Calculated properties

| crystal | case | functional | remark | result |
|---|---|---|---|---|
| the gas-phase protolysis NbF5 + (CH3)3CNH2 → Nb((CH3)3CNH)F4 + HF | - | PW6B95-D3(BJ)//ωB97X-D3(BJ) | the same calculation in ωB97M-V missed its lab check on activation energies; the saddle lies below the separated products | Δ‡H at 298 K (singlet PES, referenced to separated reactants) 31.5 kJ/mol |
| interstitial H in amorphous In-Ga-Zn-O with an In:Ga:Zn atomic ratio of 2:2:1 | 168-atom supercell, sample 3 | r2SCAN + transition-state theory | a learned potential made the glass; the activation energy is too high, to judge by measurements | defect diffusivity at 100 °C in charge state +1, as log10(D in cm²/s) -18.1; defect diffusivity at 200 °C in charge state +1, as log10(D in cm²/s) -14.6; defect diffusivity at 300 °C in charge state +1, as log10(D in cm²/s) -12.4; defect diffusivity at 400 °C in charge state +1, as log10(D in cm²/s) -10.8 |
| Sn-doped tetragonal HfO2 (P42/nmc) with 6.25% of the cation sites substituted | film constrained in plane to the (111) net of the polar phase, biaxially strained by -2%, own lowest-energy orientation, alloy modeled by one Hf30Sn2O64 SQS | LDA | the same calculation in r2SCAN+rVV10 missed its lab check; the tetragonal cell is distorted, and is tetragonal only on average | mean static dielectric constant at fixed strain 22.1; static ε_zz at fixed strain, z along the film normal and the fourfold axis at about 55° to z 17.8; lowest eigenvalue of the clamped static dielectric tensor 16.3; intermediate principal low-frequency dielectric constant at constant strain, ionic plus electronic 20.6; maximum principal value of the clamped static dielectric tensor (constant strain) 29.3 |
| 4H-SiC(000-1) surface covered with H atoms | reaction SiH4(g) + H* → SiH3* + H2(g) (exchange with a surface group; the molecule's Si atom gives one of its own H atoms to the leaving group, and takes the surface's) at a surface C atom, A_cell = 0.98 nm² | transition-state theory on HSE06-D3(BJ)//r2SCAN+rVV10 with a ωB97M-V cluster correction | not checked against measurements; a higher saddle may lie on the way; an unconfirmed saddle | log10 of the barrier-crossing rate in s⁻¹ per vacant site from the gas phase at 1100 °C and 1 Torr -1.7; log10 of the barrier-crossing rate in s⁻¹ per vacant site from the gas phase at 1350 °C and 1 Torr 0.0; log10 of the barrier-crossing rate in s⁻¹ per vacant site from the gas phase at 1600 °C and 1 Torr 1.3 |